Computed values

Compound, Space group, System, Method, Remark, Result
the reaction Cu(dmap)2* → Cu(CH3N(CH3)CH2C(CH3)O)(dmap)* + H* on Al-terminated θ-CuAl2(001) precovered with 5.5 C2H5 per nm², -, "1.83 nm² cell, dmap: 1-dimethylamino-2-propoxide", RPBE//rev-vdW-DF2, "the surface itself rearranges; the layer rearranges into a higher form than its reference, and a lower one may exist", "apparent activation barrier, referenced to the gas-phase reactant 5.23 eV"
AlN, P63mc, "S on N's site at the threading mixed (a+c) dislocation, Burgers vector 1/3⟨11-23⟩, line along [0001], glide plane (1-100), lowest core structure found, one defect per 10.0 Å of line", r2SCAN, "this method missed its lab check in Si; the core shifts or is rebuilt, so it depends on the defects' spacing; may not be converged with the cell's size", "defect–dislocation binding energy at midgap EF, q = 0 at the core and q = +1 in the bulk, positive for attraction 2.60 eV; defect–dislocation interaction energy at defect charge q = +1, with attraction counted as positive 2.19 eV"
reaction Ru(tmm)(CO)3* → Ru(CH2C(CH)CH2)(CO)3* + H* on Ru(10-15) precovered with 11.8 H per nm², -, "1.69 nm² cell, tmm: trimethylenemethane", harmonic transition-state theory on r2SCAN+rVV10//rev-vdW-DF2, "the same calculation in rev-vdW-DF2 missed its lab check on clean surfaces' barriers; may be too fast, as any rise to the separated fragments isn't counted", "log10 of the reactive sticking coefficient at 300 °C, neglecting site blocking by the layer 0.0"
bixbyite In₂O₃, -, "Mg at the In position, 6-fold O-coordinated In site, mean distance 2.19 Å, total magnetic moment 2 μB for q = +1 and 1 μB for q = 0", HSE06, the same atoms are lower as another defect; the host itself traps this carrier about as well, E(0/+) - E_VBM 0.36 eV; donor ionization energy (0/+) 2.25 eV
gas-phase ligand exchange Co(acac)2 + SiH₂Cl₂ → Co(acac)Cl + SiH₂ClOC(CH₃)(CHC(CH₃)(O)), -, acac: acetylacetonate, ωB97M-V//ωB97X-D3(BJ), -, Eckart-barrier tunneling enhancement factor at the highest saddle point at 100 °C 1; Eckart-barrier tunneling enhancement factor at the highest saddle point at 200 °C 1; Eckart-barrier tunneling enhancement factor at the highest saddle point at 300 °C 1; Eckart-barrier tunneling enhancement factor at the highest saddle point at 400 °C 1
zinc blende GaAs, F-43m, "F at the As position, spin magnetic moments of 1 and 0 μB in charge states +1 and 0, respectively", HISS + one-dimensional multiphonon theory with HSE06 coupling, "one charge is never the lowest (negative U); it has rearranged away from the named sites; one vibration describes it poorly; other routes probably dominate; such values missed their lab check badly, and real capture can be far faster", electron capture cross section by direct multiphonon emission at 300 K for the defect in charge state +1 9e-16 cm²
the reaction WCl6* → WCl5* + Cl* on Si-terminated tetragonal WSi2(112) precovered with 4.8 CH3 per nm², -, 1.24 nm² cell, r2SCAN+rVV10//rev-vdW-DF2, "this method puts whole depositions too far uphill; includes a transfer of charge that depends on the cell, and is probably overstated; an adsorbed state may be short-lived", reaction energy with each species adsorbed separately 0.19 eV
"HfO₂:Sc,W (12.5 and 6.25 cat%, respectively) in the monoclinic P21/c phase", -, "fully relaxed, single Hf₂₆Sc₄W₂O₆₄ SQS", HSE06, -, "mean static dielectric constant at fixed strain 18.3; minimum principal value of the static relative permittivity tensor at fixed strain 14.9; intermediate principal low-frequency dielectric constant at constant strain, ionic plus electronic 18.8; maximum principal value of the clamped static dielectric tensor (constant strain) 21.1"